First-principles data

Rb4Li2BiSb (Amm2), ε_[001] = +1.5%, uniaxial
functional: HSE12
volume per atom: 41 Å3/atom

Sr4Ir2Pt2C3N (Fmmm)
functional: HSE06 hybrid DFT
volume per atom: 20 Å3/atom